{"formula": "cubic barium titanium oxide (211)", "sg": "Pm-3m, No. 221", "xc": "r²SCAN", "remark": "may be polar", "surface energy γ [J m⁻²]": 2.2}
{"formula": "LaCu3FeHfTi2O12", "sg": "P-1, No. 2", "xc": "r2SCAN+U", "V/N [Å³/atom]": 11}